DFT results

Within r2SCAN, the (100) face of C15 Pt<sub>2</sub>Ca (Fd-3m) (Ca-terminated, with 2 Pt beneath) is found to have a workfunction of 2.8 eV.
Within r2SCAN, the (100) surface of Y(SeO3)F (P21/m) (ending in F over Se) is found to have a surface energy σ of 0.6 J/m^2.
The (0001) surface of La2PdSb2 (P63mc) (ending in half a plane of La over Sb) was studied in r²SCAN+rVV10, where its workfunction equals 1.7 eV.
The (110) face of AgNa<sub>2</sub>As (Cmcm) (Na-terminated, with As beneath, from the bulk band edges) was studied in HSE06, where its valence band maximum below the vacuum level equals 3.4 eV.
Within r²SCAN+rVV10 with HSE06 band edges, an Al dopant on a Mg site in MgAg<sub>2</sub>SiTe<sub>4</sub> (I-42m) (under the most favorable growth conditions for the defect) is found to have a defect formation energy of the +1 charge state for E<sub>F</sub> at the valence band edge of 0.10 eV, a defect formation energy of the 0 charge state for E<sub>F</sub> at the valence band edge of 1.32 eV and a defect formation energy of the -3 charge state for E<sub>F</sub> at the valence band edge of 6.25 eV.
Interstitial Bi in Bi6TeO12 (R-3) was studied in r²SCAN+rVV10 with HSE06 band edges (remark: further charges may be stable), where its (3+/+) defect level above the top of the valence band equals 1.89 eV and its (3+/+) defect level below the bottom of the conduction band equals 1.63 eV.
The (111) face of Rh<sub>2</sub>CaB<sub>2</sub> (Fddd) (Ca-terminated, with B beneath) was studied in r2SCAN, where its surface energy σ equals 1.4 J/m^2.
The (110) face of InSc<sub>3</sub>O (Pm-3m) (ScInO-terminated, with 2 Sc beneath) was studied in r2SCAN, where its workfunction equals 3.4 eV.
Within r2SCAN, the (100) face of AlAu<sub>2</sub>Zr<sub>3</sub> (Fd-3m) (terminated by 4 Zr, with Zr beneath and, on the other side, Zr-terminated, with 2 Au beneath) is found to have a surface energy averaged over both terminations of 1.86 J/m^2 and a mean direction-averaged surface stress (tensile positive) of 1.3 N/m.
Within HSE06, the (01-12) face of Al<sub>3</sub>NaCs<sub>2</sub>F<sub>12</sub> (R-3m) (terminated by half a plane of F, with F beneath, from the bulk band edges) is found to have an EA of 0.9 eV.
A Fe dopant on an Y site in Y<sub>2</sub>TeSe<sub>2</sub> (Immm) was studied in HSE06, where its (0/-) defect level above the top of the valence band equals 0.54 eV and its (0/-) defect level below the bottom of the conduction band equals 1.60 eV.
The (0001) surface of LaMg2Al9 (R-3m) (ending in half a plane of Al over Mg) was studied in r2SCAN, where its Δz of surface Al (positive away from the slab center) equals -0.01 Å.